DFT results

* Ag2Ti2SiGe in Pmn21, neutral Ti-on-Ag antisite (next to 2 Ag, 3 Ge, 1 Si and 6 Ti), 24-atom cell, from the pure elements: PET-OMat-S (machine-learned potential) energy of formation -0.94 eV
* rhombohedral ScZnGaO4 in R3m, #160, neutral vacancy on the oxygen sublattice (V_{O}) (next to 1 Ga and 3 Sc), 28 atoms per supercell, pure elements as reference: MACE-MPA-0 (machine-learned potential) energy of formation 5.68 eV
* triclinic Sn4S7Se in P1, #1, neutral selenium on the tin site (Se_{Sn}) (site 3 of 4), 24 atoms per supercell, pure elements as reference: rev-vdW-DF2 energy of formation 2.07 eV
* monoclinic Ta3GeSi5 in C2, #5, neutral silicon on the tantalum site (Si_{Ta}) (10-fold site), 27 atoms per supercell, pure elements as reference: GGA-PBE energy of formation 3.97 eV
* tetragonal CsRb in P4/mmm, #123, neutral vacancy on the cesium sublattice (V_{Cs}), cesium-rich, 32 atoms/cell: GGA-PBE energy of formation 0.35 eV
* MgCd2Zn3O6 in P3m1, neutral O vacancy (site 2 of 6), 36-atom cell, from the pure elements: SevenNet-0 (machine-learned potential) energy of formation 3.87 eV
* rock-salt TiN in Fm-3m, neutral N interstitial, 32-atom cell, N-rich: LAK (remark: doubtful: it includes the strain energy of another functional's geometry) energy of formation 5.18 eV
* Pb4Se3Te in R-3m, neutral Se vacancy (site 1 of 2), 32-atom cell, from the pure elements: PET-OMat-S (machine-learned potential) energy of formation 2.14 eV
* Ti4PtNi3Si4 in Pm, neutral Si vacancy (site 1 of 4), 24-atom cell, from the pure elements: r2SCAN+rVV10 (remark: doubtful: it includes the strain energy of another functional's geometry) energy of formation 4.11 eV
* MoGaAs in Fmm2, neutral Mo vacancy, under +0.8% of biaxial strain in the (110) plane, 27-atom cell, from the pure elements: LDA (remark: doubtful: it includes the strain energy of another functional's geometry) energy of formation 1.98 eV
* orthorhombic Sr3GaP3 in Cmce, #64, neutral vacancy on the strontium sublattice (V_{Sr}) (8-fold site), 28 atoms per supercell, pure elements as reference: GGA-PBE (remark: doubtful: it includes the strain energy of another functional's geometry) energy of formation 4.02 eV
* orthorhombic GaAl2B2As5 in Imm2, #44, neutral arsenic on the aluminum site (As_{Al}) (site 2 of 2), 50 atoms per supercell, pure elements as reference: GGA-PBEsol energy of formation 2.22 eV
* monoclinic Ga4AlPAs4 in Cm, #8, neutral vacancy on the gallium sublattice (V_{Ga}) (site 4 of 4), 30 atoms per supercell, pure elements as reference: GGA-PBEsol energy of formation 3.79 eV
* rocksalt SrO, neutral hydrogen at an interstitial site (H_{i}), oxygen-rich, 32 atoms/cell: GGA-PBE energy of formation 2.29 eV
* MoTe2, neutral vacancy on the molybdenum sublattice (V_{Mo}) in a sheet, tellurium-rich, 36 atoms/cell: GGA-PBE energy of formation 3.13 eV
* α-Si3N4, neutral vacancy on the nitrogen sublattice (V_{N}) (site 1 of 4), silicon-rich, 28 atoms/cell: MACE-MPA-0 (machine-learned potential) energy of formation 2.81 eV
* InAlAsP in P3m1, neutral P-on-Al antisite, 36-atom cell, from the pure elements: LDA (remark: doubtful: it includes the strain energy of another functional's geometry) energy of formation 2.59 eV
* hexagonal ScCd3 in P6_3/mmc, #194, neutral cadmium self-interstitial (Cd_{i}), cadmium-rich, 24 atoms/cell: r2SCAN+rVV10 (remark: doubtful: it includes the strain energy of another functional's geometry) energy of formation 2.14 eV
* Li2CuO2 in Immm, neutral O vacancy, 25-atom cell, from the pure elements: MACE-MPA-0+D3(BJ) (machine-learned potential) energy of formation 3.08 eV
* Ti5Te4 in I4/m, neutral Te-on-Ti antisite (12-fold site), 27-atom cell, Te-rich: GGA-PBE energy of formation 0.22 eV
* hexagonal TaNb6P7 in P-6m2, #187, neutral vacancy on the niobium sublattice (V_{Nb}) (site 2 of 3), 42 atoms per supercell, pure elements as reference: SevenNet-0 (machine-learned potential) energy of formation 2.33 eV
* YCI, neutral vacancy on the yttrium sublattice (V_{Y}) in a sheet, 24 atoms per supercell, pure elements as reference: r²SCAN energy of formation 4.14 eV
* hexagonal MoSeTe in P6_3mc, #186, neutral vacancy on the selenium sublattice (V_{Se}), 24 atoms per supercell, pure elements as reference: rev-vdW-DF2 energy of formation 3.30 eV
* In2GaAl3N6 in P3m1, neutral In-on-Al antisite (site 2 of 3), 36-atom cell, from the pure elements: GGA-PBE energy of formation 2.76 eV